We ran transition-state theory with Eckart tunneling on ωB97M-V//ωB97X-D3(BJ) on the ligand-exchange pathway from ScBr$_{3}$ + SiH$_{2}$I$_{2}$ to ScBr$_{2}$I + SiH$_{2}$BrI in the gas phase (remark: not checked against measurements) and found that its log₁₀[k$_{∞}$(100 °C)/(cm³ molec⁻¹ s⁻¹)] is -17.9, its log₁₀[k$_{∞}$(200 °C)/(cm³ molec⁻¹ s⁻¹)] is -17.4, its log₁₀[k$_{∞}$(300 °C)/(cm³ molec⁻¹ s⁻¹)] is -17.0 and its log₁₀[k$_{∞}$(400 °C)/(cm³ molec⁻¹ s⁻¹)] is -16.7.

We ran PBEsol on the Ga$_{\mathrm{i}}$ defect in bromellite (beryllia) (in the lowest form on its migration path) (remark: not checked against measurements) and found that its relaxation volume ΔV$_{rel}$ of the +3 charge state, Fermi energy at the valence band edge is 17.1 Å3 and its Ω$_{rel}$ for q = +3 with E$_{F}$ at the conduction-band minimum is 40.2 Å3.